Computed values

one-shot HSE06 on r2SCAN+rVV10 orbitals and geometries run on a free-standing (001) film of 6 cation layers cut from θ (C2/m) Al2O3, indexed on a 11.8 × 2.9 × 5.6 Å cell, 2×1 cell, with 2 × (O replaced by NH) on each face per 34 Å² cell (remark: not checked against measurements; sensitive to the arrangement of H) finished: change in ionisation energy from the bare film (from the bulk band edge, mean of both faces) = -3.25 eV
one-shot HSE06 on r2SCAN+rVV10 orbitals and geometries run on Pca2_1 ZrO2 (111) slab in vacuum (5 cation layers), P ∥ c, 1 HCl(ads) per face, 46 Å² cell (remark: not checked against measurements; it may have no barrier to the lower form; sensitive to the arrangement of H; only metastable) finished: change in ionisation energy from the bare film (from the bulk band edge, mean of both faces) = 0.77 eV
HSE06 on r2SCAN+rVV10 geometries run on Pca2_1 HfO2 (010) slab in vacuum (6 cation layers), polar axis: c, surface substitution: O by NH, 2 per face, cell area: 26 Å² (remark: not checked against measurements; the bare film is only metastable; sensitive to the arrangement of H) finished: change in ionisation energy from the bare film (from the bulk band edge, mean of both faces) = -1.69 eV